First-principles data

Q: What does GGA-PBEsol give for CoAgGe2 in Pmn21 (remark: doubtful: it includes the strain energy of another functional's geometry)?
A: The formation energy is 0.0 eV per atom.

Q: What does PET-OMat-S (machine-learned potential) give for ScInN2 in R-3m, rhombohedral (+1.2% biaxial strain in the (0001) plane)?
A: The cell volume per atom is 12 Å^3/atom.

Task: estimate the GGA-PBEsol result for MnRuPt3Ni3 in P4mm, tetragonal (+3% biaxial strain in the (001) plane).
Answer: electronic density of states near the Fermi level (within about 0.2 eV) 1.283 states/eV per atom, spin polarisation of the electronic states near the Fermi level -12.44 % and largest single-site spin moment (m_max) 3.549 μ_B

Q: What does PW91 give for rock-salt lead monoselenide (+1.6% biaxial strain in the (001) plane, other dimensions held)?
A: The harmonic mean of the directional hole effective masses is 0.141 m_e, the strain energy per atom is 5.902 meV/atom and the ⟨σ∥⟩ (tension positive) is 1.918 GPa.
As measured, unstrained PbSe (Fm-3m) has a hole mass of 0.34 m_e (300 K).

Task: estimate the r²SCAN result for Co5Pd2SiGe3 in P-6m2, hexagonal (at 6 GPa) (remark: doubtful).
Answer: cell volume per atom 13 Å^3/atom

Q: What does GGA-PBEsol give for SrAl2Si2 in P-3m1, trigonal?
A: The cell volume per atom is 22 Å^3/atom.

Q: What does PET-OMat-S (machine-learned potential) give for InGa3P3As in Cm, monoclinic (-3% biaxial strain in the (001) plane, other dimensions held)?
A: The strain energy per atom is 21.65 meV/atom and the ⟨σ∥⟩ (tension positive) is -5.407 GPa.

Task: estimate the GGA-PBEsol result for Zn2SSe in R3m, rhombohedral (remark: without LO-TO splitting).
Answer: maximum zone-center phonon frequency (no LO-TO splitting) 301 cm⁻¹

Task: estimate the GFN1-xTB (tight binding) result for LiMo3S6 in P-3m1, trigonal.
Answer: cell volume per atom 16 Å^3/atom

Task: estimate the GGA-PBE result for Li2ZnTaO4 in P-6m2, hexagonal.
Answer: cell volume per atom 11 Å^3/atom

Task: estimate the GGA-PBEsol result for Co3GeSi2 in Cmmm, orthorhombic (+2% biaxial strain in the (010) plane).
Answer: cell volume per atom 11 Å^3/atom

Task: estimate the PET-OMat-S (machine-learned potential) result for L11 NiCu in R-3m, rhombohedral (+3% uniaxial strain along [0001]).
Answer: cell volume per atom 11 Å^3/atom

Q: What does MS2 give for BaAl2HfO6 in P4/mmm, tetragonal (remark: doubtful: it includes the strain energy of another functional's geometry)?
A: The formation energy is -3.1 eV per atom.

Q: What does PET-OMat-S (machine-learned potential) give for Hf2GeSn in P3m1?
A: The cell volume per atom is 25 Å^3/atom.

Task: estimate the DFT-LDA result for SnSi2 in I-4m2 (+1.6% biaxial strain in the (110) plane) (remark: without LO-TO splitting).
Answer: maximum zone-center phonon frequency (no LO-TO splitting) 442 cm⁻¹

Q: What does GGA-PBE give for BaHgTe2 in R-3m?
A: The lowest optical phonon frequency at Γ (imaginary shown as negative) is 25.04 cm⁻¹.